monoclinic HfO2 in P21/c, Nb on Hf's site next to interstitial N, charge +1, spin 1/2, about C1 symmetry, nucleus: Hf with 6 O at 2.03 to 2.24 Å and 1 N at 2.21 Å, 2.21 Å from the atom with the most spin by DD-PBE0 on HSE06 geometries (remark: this charge is never the stable one) => atomic spin population (Voronoi partitioning) 0.002 electrons